## Sc6CoSe2 in P-62m
DFT-PBEsol results
mean atomic volume: 18.8 A^3/atom

## orthorhombic GaPd5 in Pmmn, orthorhombic
DFT-PBEsol results
incompressibility: 196 GPa

## orthorhombic ZnMg3Cu4Pd in Fmm2, orthorhombic
PET-MAD-S 1.6 (machine-learned potential) results
incompressibility: 86 GPa

## AlAsO4 in P1
DFT-r2SCAN results
formation energy per atom: -2.03 eV/atom
lab value: AlAsO4 (P3121): formation enthalpy -2.4721 eV/atom (298.15 K)

## monoclinic Cd2Pb4Se3Te3 in Cm, monoclinic, at 4.5 GPa
DFT-PBEsol results
mean atomic volume: 26.7 A^3/atom

## Co2Ru4Ni6Cu3 in C2/m, -1.5% uniaxial strain along [010]
DFT-HSE06 results
remark: doubtful: the cells may be in different spin or electronic states, so their differences needn't come from the stated change
magnetization M: 0.77 Bohr magnetons per atom

## tetragonal Pd2Ti in I4/mmm, tetragonal, at 10 GPa
DFT-r2SCAN results
electronic density of states near the Fermi level (within about 0.2 eV): 0.617 states/eV per atom
Fermi velocity averaged over the Fermi surface: 3.547 10⁵ m/s

## monoclinic C18H14N2S4 in P2_1/c, monoclinic, -0.5% biaxial strain in the (100) plane
r2SCAN+D4 results
E(ε) − E(0): 0.037 meV atom⁻¹
average in-plane stress (σ_xx + σ_yy)/2 (tensile > 0): -0.136 GPa

## zircon-type ytterbium arsenate, +1.5% uniaxial strain along [001]
DFT-HSE06 results
remark: doubtful
orientationally averaged effective hole mass (harmonic average): 2.693 m₀

## chalcopyrite silver gallium selenide, at 1 GPa
DFT-HSE06 results
lattice parameter a: 5.992 angstrom
lattice parameter c: 10.98 angstrom
volumetric mass density: 5.653 g/cm³
average nearest-neighbor distance: 2.471 angstrom
minimum first-shell coordination distance d_min of Ag: 2.645 angstrom
longest Ag–X distance (X = first-shell neighbor): 2.645 angstrom
lab value: AgGaSe2 (chalcopyrite, I-42d) at ambient pressure: a = 5.98 Å (300 K), density 5.84 g/cm³ (X-ray)

## tetragonal Ag5MgSr in I-4m2, tetragonal, +1% biaxial strain in the (001) plane
r2SCAN-L results
electronic density of states near the Fermi level (within about 0.2 eV): 0.378 states/eV per atom

## rhombohedral MnAg2SeO6 in R3, rhombohedral, on the lattice of Ag2MnTeO6
PBE0-1/3 results
magnetization M: 0.30 Bohr magnetons per atom